{"compound": "Y3HfGa12", "space_group": "P4/mmm", "system": "(112) surface", "method": "r²SCAN", "vacuum work function [eV]": 3.84}
{"compound": "TlRh2Lu", "space_group": "No. 225", "system": "(110)-oriented surface", "method": "r²SCAN", "vacuum work function [eV]": 4.02}
{"compound": "Nb5W3", "space_group": "R-3m", "system": "(01-18) surface", "method": "r²SCAN", "vacuum work function [eV]": 4.62}
{"compound": "La4Zn2N", "space_group": "C2/m", "system": "(11-2) surface", "method": "r²SCAN", "vacuum work function [eV]": 2.91}
{"compound": "Rh2ZrSi2", "space_group": "No. 139", "system": "(105)-oriented surface", "method": "r²SCAN", "vacuum work function [eV]": 4.31}
{"compound": "Hf3P", "space_group": "No. 86", "system": "(100)-oriented surface", "method": "r²SCAN", "vacuum work function [eV]": 3.44}
{"compound": "ZnZrGe2", "space_group": "No. 129", "system": "(110)-oriented surface", "method": "r²SCAN", "vacuum work function [eV]": 4.20}
{"compound": "AlB2-type ZrB2", "space_group": "No. 191", "system": "(10-11)-oriented surface", "method": "r²SCAN", "vacuum work function [eV]": 4.09, "observed": "ZrB2 (P6/mmm): work function 3.74 eV (298 K)"}
{"compound": "Ti3Sc2Si4", "space_group": "No. 14", "system": "(11-3)-oriented surface", "method": "r2SCAN+rVV10", "vacuum work function [eV]": 3.86}
{"compound": "B33 PdZr", "system": "(001)-oriented surface", "method": "r²SCAN", "vacuum work function [eV]": 3.93}
{"compound": "InHg2Br", "space_group": "No. 63", "system": "(010)-oriented surface", "method": "r2SCAN+rVV10", "vacuum work function [eV]": 3.79}
{"compound": "Ga5Ti2Zr", "space_group": "No. 139", "system": "(100)-oriented surface", "method": "r²SCAN", "vacuum work function [eV]": 4.16}
{"compound": "Pt4Pd", "space_group": "No. 71", "system": "(110)-oriented surface", "method": "r²SCAN", "vacuum work function [eV]": 5.60}
{"compound": "Zr5Sb3S", "space_group": "No. 193", "system": "(21-32)-oriented surface", "method": "GGA-PBEsol", "vacuum work function [eV]": 3.87}
{"compound": "CdBaSb2", "space_group": "No. 62", "system": "(410)-oriented surface", "method": "r2SCAN+rVV10", "vacuum work function [eV]": 3.74}
{"compound": "Y3Pt4Si4", "space_group": "Immm", "system": "(103) surface", "method": "r²SCAN", "vacuum work function [eV]": 3.50}
{"compound": "InRh2Ba2", "space_group": "No. 15", "system": "(20-1)-oriented surface", "method": "r2SCAN+rVV10", "vacuum work function [eV]": 2.77}
{"compound": "Be3Co", "space_group": "No. 139", "system": "(101)-oriented surface", "method": "r²SCAN", "vacuum work function [eV]": 4.18}
{"compound": "ThMn2Si2", "space_group": "I4/mmm", "system": "(103) surface", "method": "r²SCAN", "vacuum work function [eV]": 3.73}
{"compound": "Mn6Fe7", "space_group": "R-3m", "system": "(10-11) surface", "method": "r²SCAN", "vacuum work function [eV]": 4.01}
{"compound": "AuPd4", "space_group": "No. 71", "system": "(015)-oriented surface", "method": "r²SCAN", "vacuum work function [eV]": 5.23}
{"compound": "SrMg9Ag3", "space_group": "C2/m", "system": "(011) surface", "method": "r²SCAN", "vacuum work function [eV]": 3.66}
{"compound": "IrY3O", "space_group": "No. 63", "system": "(132)-oriented surface", "method": "r2SCAN+rVV10", "vacuum work function [eV]": 3.05}
{"compound": "Nb2Hf2C3", "space_group": "No. 166", "system": "(10-17)-oriented surface", "method": "GGA-PBEsol", "vacuum work function [eV]": 4.05}
{"compound": "GaPd4Si", "space_group": "No. 62", "system": "(210)-oriented surface", "method": "r²SCAN", "vacuum work function [eV]": 4.81}
{"compound": "NiScC2", "space_group": "No. 129", "system": "(110)-oriented surface, NSP calculation", "method": "r²SCAN", "vacuum work function [eV]": 3.63}
{"compound": "D019 Ir3Mo", "system": "(10-13)-oriented surface", "method": "r²SCAN", "vacuum work function [eV]": 4.89}
{"compound": "In2Au4Na", "space_group": "No. 139", "system": "(112)-oriented surface", "method": "r²SCAN", "vacuum work function [eV]": 4.15}
{"compound": "Pd5Tb2Li", "space_group": "No. 139", "system": "(100)-oriented surface", "method": "r²SCAN", "vacuum work function [eV]": 3.63}
{"compound": "ThAuAl2", "space_group": "Cmcm", "system": "(131) surface", "method": "r²SCAN", "vacuum work function [eV]": 3.83}
{"compound": "MoVTi3", "space_group": "No. 11", "system": "(10-3)-oriented surface", "method": "r²SCAN", "vacuum work function [eV]": 4.32}
{"compound": "CrB-type ScSi", "system": "(010)-oriented surface", "method": "r2SCAN+rVV10", "vacuum work function [eV]": 2.66}